DFT results

formula & case & theory & mean Ga-N bond length [Å] & shortest intermolecular H-H contact [Å] & shortest intermolecular N-H contact [Å] & shortest intermolecular C-H contact [Å] \\
\hline
solid Ga2(C5H12N3)2(NMe2)4 (C5H12N3 has SMILES CN(C)C(=[N-])N(C)C) & molecular crystal, space group P-1, 2 formula units per primitive cell, hypothetical packing copied from the Al analogue, an ordered model of a disordered crystal & rev-vdW-DF2 & 1.936 & 2.14 & 2.65 & 2.84 \\